DFT results

Ca2O (R-3m) | PBE+D3(BJ) | density: 2.535 g/cm³ | mean distance to the nearest neighbour: 2.452 Å | lattice constant a: 3.516 Å | lattice constant c: 17.65 Å | mean distance from the O site to its 6 nearest neighbours: 2.452 Å
Al₄S₂SeTe (R3m) | PBE+D3(BJ) | density: 3.241 g/cm³ | mean distance to the nearest neighbour: 2.438 Å | lattice constant a: 3.724 Å | lattice constant c: 48.45 Å | mean distance from the Al site to its 4 nearest neighbours: 2.472 Å
InZn (P6̄m2) | DFT (PBE) | density: 6.722 g/cm³ | mean distance to the nearest neighbour: 2.938 Å | lattice constant a: 3.449 Å | lattice constant c: 4.321 Å | mean distance from the Zn site to its 12 nearest neighbours: 3.194 Å
CaO₂Zn (Cmmm) | DFT (r2SCAN) | density: 3.756 g/cm³ | mean distance to the nearest neighbour: 2.044 Å | lattice constant a: 7.891 Å | lattice constant b: 8.804 Å | lattice constant c: 3.499 Å | mean distance from the Ca site to its 4 nearest neighbours: 2.236 Å
BaCsI₃ (Pnma) | DFT (PBEsol) | density: 4.477 g/cm³ | mean distance to the nearest neighbour: 3.494 Å | lattice constant a: 9.089 Å | lattice constant b: 5.249 Å | lattice constant c: 20.24 Å | mean distance from the Ba site to its 6 nearest neighbours: 3.477 Å; vs experiment: BaCsI3 (phase not stated): density 4.8 g/cm³ (single crystal, Eu-doped)
STe₂V₂ (P6̄m2), AFM, alternating (112̄0) planes | DFT (PBEsol) | density: 6.029 g/cm³ | mean distance to the nearest neighbour: 2.492 Å
Ca2Cd3As3 (P4mm) | DFT (PBEsol) | density: 6.025 g/cm³ | mean distance to the nearest neighbour: 2.906 Å | lattice constant a: 4.189 Å | lattice constant c: 10.08 Å | mean distance from the Cd site to its 12 nearest neighbours: 3.163 Å
O₆SnSr₂Ti (P4/mmm) | DFT (r2SCAN) | density: 5.714 g/cm³ | mean distance to the nearest neighbour: 2.138 Å | lattice constant a: 5.638 Å | lattice constant c: 4.002 Å | mean distance from the Sn site to its 6 nearest neighbours: 2.027 Å
MgLa2TiO6 (P4/mmm) | DFT (r2SCAN) | density: 6.180 g/cm³ | mean distance to the nearest neighbour: 2.075 Å | lattice constant a: 3.901 Å | lattice constant c: 7.874 Å | mean distance from the Ti site to its 6 nearest neighbours: 1.937 Å
manganese(IV) oxide (MnO₂) (Pa3̄), AFM, alternating (001) planes | DFT (PBEsol) | density: 5.777 g/cm³ | mean distance to the nearest neighbour: 1.887 Å; vs experiment: MnO2 (pyrolusite, P42/mnm): density 5.026 g/cm³ (specific gravity)
CaF2-type platinum dialuminide, (001) in-plane biaxial strain of -2% | DFT (PBE) | density: 7.983 g/cm³ | mean distance to the nearest neighbour: 2.564 Å | shortest distance from Al to its first shell of neighbours: 2.564 Å | longest distance from Al to its first shell of neighbours: 2.564 Å | strain normal to the (001) plane: 2.693 %; vs experiment: unstrained PtAl2 (Fm-3m): density 7.963 g/cm³ (X-ray)
GeO₈TiZr₂ (I4̄) | DFT (PBEsol) | density: 5.671 g/cm³ | mean distance to the nearest neighbour: 1.869 Å | lattice constant a: 4.912 Å | lattice constant c: 10.46 Å | mean distance from the Ge site to its 4 nearest neighbours: 1.777 Å
CoLa₄O₈Pd (C2/m) | DFT (PBE) | density: 6.660 g/cm³ | mean distance to the nearest neighbour: 2.147 Å | lattice constant a: 13.49 Å | lattice constant b: 3.915 Å | lattice constant c: 8.124 Å | β of the conventional cell: 99.53 °
Li₄P₄SiSn (Amm2) | DFT (PBEsol) | density: 2.749 g/cm³ | mean distance to the nearest neighbour: 2.397 Å | lattice constant a: 10.36 Å | lattice constant b: 3.225 Å | lattice constant c: 10.80 Å | mean distance from the Sn site to its 7 nearest neighbours: 2.904 Å
VMoO5 (I4mm) | DFT (PBE) | density: 3.226 g/cm³ | mean distance to the nearest neighbour: 1.825 Å | lattice constant a: 5.109 Å | lattice constant c: 8.949 Å | mean distance from the V site to its 5 nearest neighbours: 1.833 Å
niobium monophosphide (NbP) (Fm3̄m) | DFT (PBE) | density: 6.312 g/cm³ | mean distance to the nearest neighbour: 2.535 Å | lattice constant a: 5.070 Å | mean distance from the P site to its 6 nearest neighbours: 2.535 Å; vs experiment: NbP (tetragonal, I41md): density 6.54 g/cm³ (theoretical density)
YInN2 (P4/mmm) | DFT (PBEsol) | density: 7.093 g/cm³ | mean distance to the nearest neighbour: 2.385 Å | lattice constant a: 3.372 Å | lattice constant c: 4.771 Å | mean distance from the In site to its 6 nearest neighbours: 2.385 Å
BaO₉Pb₂Sn₃ (P4/mmm) | DFT (PBEsol) | density: 8.498 g/cm³ | mean distance to the nearest neighbour: 2.211 Å | lattice constant a: 4.093 Å | lattice constant c: 12.27 Å | mean distance from the Pb site to its 12 nearest neighbours: 2.888 Å
MgO₂Zn (R3̄m) | DFT (PBEsol) | density: 5.303 g/cm³ | mean distance to the nearest neighbour: 2.111 Å | lattice constant a: 3.006 Å | lattice constant c: 14.61 Å | shortest distance from Zn to another atom: 2.137 Å
molybdenum (Mo) (P6₃/mmc) | DFT (PBEsol) | density: 10.20 g/cm³ | mean distance to the nearest neighbour: 2.732 Å | lattice constant a: 2.732 Å | lattice constant c: 4.836 Å | mean distance from the Mo site to its 12 nearest neighbours: 2.809 Å; vs experiment: Mo (bc cubic, Im-3m): density 10.2 g/cm³ (293 K)
Ga6O (R-3m) | DFT (r2SCAN) | density: 5.032 g/cm³ | mean distance to the nearest neighbour: 2.104 Å | lattice constant a: 7.350 Å | lattice constant c: 18.38 Å | mean distance from the Ga site to its first shell of neighbours: 2.480 Å
rutile (titanium(IV) oxide) | DFT (PBE) | density: 4.140 g/cm³ | mean distance to the nearest neighbour: 1.960 Å | lattice constant a: 4.647 Å | lattice constant c: 2.968 Å | mean distance from the Ti site to its 6 nearest neighbours: 1.975 Å; vs experiment: density 4.25 g/cm³ (rutile, from X-ray cell), a = 4.584, c = 2.953 Å (rutile)
2H-aluminum monophosphide | DFT (PBEsol) | density: 2.343 g/cm³ | mean distance to the nearest neighbour: 2.369 Å | lattice constant a: 3.866 Å | lattice constant c: 6.347 Å | mean distance from the P site to its 4 nearest neighbours: 2.371 Å; vs experiment: AlP (zincblende, F-43m): density 2.424 g/cm³ (calculated from unit cell)
CCrInN (P4/mmm) | DFT (PBE) | density: 6.877 g/cm³ | mean distance to the nearest neighbour: 2.256 Å | lattice constant a: 3.191 Å | lattice constant c: 4.574 Å | mean distance from the Cr site to its 6 nearest neighbours: 2.266 Å
CsCl-type CuGd | DFT (PBEsol) | density: 8.947 g/cm³ | mean distance to the nearest neighbour: 2.986 Å | lattice constant a: 3.448 Å | mean distance from the Cu site to its 8 nearest neighbours: 2.986 Å; vs experiment: a = 3.501 Å (CsCl type, 298 K)
NbSb₂Ta (Imm2) | DFT (PBE) | density: 10.04 g/cm³ | mean distance to the nearest neighbour: 2.801 Å | lattice constant a: 3.729 Å | lattice constant b: 3.752 Å | lattice constant c: 12.23 Å | mean distance from the Sb site to its 6 nearest neighbours: 2.813 Å
Fe₁₃Ni₃ (P4/mmm) | DFT (PBE) | density: 8.058 g/cm³ | mean distance to the nearest neighbour: 2.469 Å | lattice constant a: 5.694 Å | lattice constant c: 5.734 Å | mean distance from the Ni site to its 8 nearest neighbours: 2.473 Å
Ca₄In₂Mn₂O₁₁ (P4/mmm) | DFT (PBE) (remark: not the ground state) | density: 4.677 g/cm³ | mean distance to the nearest neighbour: 2.076 Å | lattice constant a: 5.626 Å | lattice constant c: 7.580 Å | mean distance from the In site to its 5 nearest neighbours: 2.059 Å
CdPb₄SeTe₄ (R3m) | DFT (PBE) | density: 7.720 g/cm³ | mean distance to the nearest neighbour: 3.155 Å | lattice constant a: 4.536 Å | lattice constant c: 55.43 Å | mean distance from the Cd site to its 6 nearest neighbours: 3.048 Å
Hf₃O₈Zr (I4̄2d) | DFT (PBE) | density: 7.260 g/cm³ | mean distance to the nearest neighbour: 2.076 Å | lattice constant a: 5.692 Å | lattice constant c: 21.31 Å
NbP₆Ta₅ (P6̄) | DFT (PBE) | density: 8.998 g/cm³ | mean distance to the nearest neighbour: 2.448 Å | lattice constant a: 6.193 Å | lattice constant c: 6.576 Å | mean distance from the P site to its 5 nearest neighbours: 2.504 Å
NiSnTi₂ (Ama2) | DFT (PBE) | density: 6.825 g/cm³ | mean distance to the nearest neighbour: 2.605 Å | lattice constant a: 4.551 Å | lattice constant b: 9.954 Å | lattice constant c: 5.868 Å | mean distance from the Ti site to its 12 nearest neighbours: 2.883 Å